DFT results

When tetragonal Sr5In4Ga [P4/mmm, No. 123] is calculated with DFT (r2SCAN), the ρλ along the worst axis is 17.2 ×10⁻¹⁶ Ω m².